First-principles data

the protonolysis reaction NbClF4(g) + HCl(g) → NbCl2F3(g) + HF(g) was studied in ωB97X-D3(BJ), where its ΔS_rxn at 298 K and 1 bar equals -2.4 J/(mol K) and its ΣZPE(products) − ΣZPE(reactants) equals 3.9 kJ/mol.

Within ωB97X-D3(BJ), the gas-phase protolysis SiH(N(CH3)2)(NH2)2 + NH3 → Si(N(CH3)2)(NH2)3 + H2 is found to have a ΔS_rxn at 298 K and 1 bar of -43.3 J/(mol K) and a ΣZPE(products) − ΣZPE(reactants) of -15.1 kJ/mol.

the gas-phase ligand exchange Mo((CH3)3CN)2Cl2 + BH3 → MoH((CH3)3CN)2Cl + BH2Cl was studied in ωB97X-D3(BJ), where its ΔS_rxn at 298 K and 1 bar equals 22.9 J/(mol K) and its ΣZPE(products) − ΣZPE(reactants) equals 2.2 kJ/mol.

the protonolysis reaction SiHClI2(g) + HI(g) → SiHI3(g) + HCl(g) was studied in ωB97X-D3(BJ), where its ΔS_rxn at 298 K and 1 bar equals -12.3 J/(mol K) and its ΣZPE(products) − ΣZPE(reactants) equals 1.5 kJ/mol.

Within ωB97X-D3(BJ), the gas-phase protolysis Cu(P(CH3)3)Cp + HI → Cu(P(CH3)3)I + CpH is found to have a ΔS_rxn at 298 K and 1 bar of 15.0 J/(mol K) and a ΣZPE(products) − ΣZPE(reactants) of 14.2 kJ/mol.

Within ωB97X-D3(BJ), the protonolysis reaction Al(CH3)2F(g) + HF(g) → Al(CH3)F2(g) + CH4(g) is found to have a ΔS_rxn at 298 K and 1 bar of -18.3 J/(mol K) and a ΣZPE(products) − ΣZPE(reactants) of 7.6 kJ/mol.

Within ωB97X-D3(BJ), the protonolysis reaction TaBr5(g) + CH3CH2OH(g) → Ta(CH3CH2O)Br4(g) + HBr(g) is found to have a ΔS_rxn at 298 K and 1 bar of -6.7 J/(mol K) and a ΣZPE(products) − ΣZPE(reactants) of -10.1 kJ/mol.

Within ωB97X-D3(BJ), the protonolysis reaction SiBr4(g) + H2O2(g) → SiBr3OOH(g) + HBr(g) is found to have a ΔS_rxn at 298 K and 1 bar of 5.3 J/(mol K) and a ΣZPE(products) − ΣZPE(reactants) of -9.8 kJ/mol.

the gas-phase protolysis WCl2F3 + HF → WClF4 + HCl was studied in ωB97X-D3(BJ), where its ΔS_rxn at 298 K and 1 bar equals -1.3 J/(mol K) and its ΣZPE(products) − ΣZPE(reactants) equals -4.5 kJ/mol.

the vapor-phase reaction Cp₂MoH₂ + SiCl4 ⟶ Cp₂Mo(H)Cl + SiHCl3 was studied in ωB97X-D3(BJ), where its ΔS_rxn at 298 K and 1 bar equals 17.0 J/(mol K) and its ΣZPE(products) − ΣZPE(reactants) equals 3.5 kJ/mol.

Within ωB97X-D3(BJ), the gas-phase oxidative addition Mo(CH2CHCH2)Cp(CO) + HCl → MoH(CH2CHCH2)CpCl(CO) (remark: a species has a lower, rearranged form; the path may end in a higher isomer of the product) is found to have a ΔS_rxn at 298 K and 1 bar of -150.6 J/(mol K) and a ΣZPE(products) − ΣZPE(reactants) of 13.4 kJ/mol.

Within ωB97X-D3(BJ), the gas-phase silylation W((CH3)3CN)2(N(CH3)2)2 + SiH4 → W((CH3)3CN)2(N(CH3)2)(SiH3) + HN(CH3)2 is found to have a ΔS_rxn at 298 K and 1 bar of 30.4 J/(mol K) and a ΣZPE(products) − ΣZPE(reactants) of 12.5 kJ/mol.

Within ωB97X-D3(BJ), RhH(CO)3 + PH3 → RhH2(PH2)(CO)3 (gas phase, oxidative addition) is found to have a ΔS_rxn at 298 K and 1 bar of -147.2 J/(mol K) and a ΣZPE(products) − ΣZPE(reactants) of 10.2 kJ/mol.

Within ωB97X-D3(BJ), the metathesis reaction SiH2I2 + Ga(CH3)3 → SiHI2CH3 + GaH(CH3)2 in the gas phase is found to have a ΔS_rxn at 298 K and 1 bar of 2.5 J/(mol K) and a ΣZPE(products) − ΣZPE(reactants) of 0.0 kJ/mol.

the protonolysis reaction SiI2(OCH3)2(g) + HI(g) → SiI3OCH3(g) + CH3OH(g) was studied in ωB97X-D3(BJ), where its ΔS_rxn at 298 K and 1 bar equals 24.1 J/(mol K) and its ΣZPE(products) − ΣZPE(reactants) equals 9.9 kJ/mol.

the gas-phase reaction TiF4 + NH3 → TiF3(NH2) + HF was studied in PBE0-D3(BJ) (remark: not checked against measurements), where its entropy of reaction at 298 K and 1 bar equals 21 J/(mol K).

the metathesis reaction TiF4 + SnCl4 → TiClF3 + SnCl3F in the gas phase was studied in ωB97X-D3(BJ), where its ΔS_rxn at 298 K and 1 bar equals 24.7 J/(mol K) and its ΣZPE(products) − ΣZPE(reactants) equals -0.2 kJ/mol.

Within ωB97X-D3(BJ), the metathesis reaction RuH3Cl + SiH4 → RuH4 + SiH3Cl in the gas phase (remark: a species has a lower, rearranged form; a species is a high-lying singlet, not what would really form) is found to have a ΔS_rxn at 298 K and 1 bar of -1.2 J/(mol K) and a ΣZPE(products) − ΣZPE(reactants) of 1.9 kJ/mol.

the gas-phase protolysis MoCl3F3 + HCl → MoCl4F2 + HF was studied in ωB97X-D3(BJ), where its ΔS_rxn at 298 K and 1 bar equals -13.7 J/(mol K) and its ΣZPE(products) − ΣZPE(reactants) equals 3.6 kJ/mol.

the protolysis reaction HfF4(g) + (CH3)3CNH2(g) → Hf((CH3)3CNH)F3(g) + HF(g) was studied in ωB97X-D3(BJ), where its ΔS_rxn at 298 K and 1 bar equals -16.3 J/(mol K) and its ΣZPE(products) − ΣZPE(reactants) equals -9.2 kJ/mol.